First-principles data

Formula  Case  Theory  Remark  Bader charge on the reacting N atom in the transition state [e]  Bader charge on the reacting Mo atom in the transition state [e]  Bader charge on the reacting C atom in the transition state [e]
non-crystalline Si₃N₄ with 4.3 surface NH₂ and 4.3 surface NH per square nanometer  reaction Mo(CO)6 → Mo(CO)5* + CO at a full inhibitor layer of pivalic acid (bound by tBuCOOH + NH2* → C5H9O2* + NH3; 3.4 per nm²), less one molecule per cell,, 1.16 nm² surface unit cell  r2SCAN+rVV10  one patch of a glass that a learned potential made; the slab has a lower form  -1.59  1.39  1.19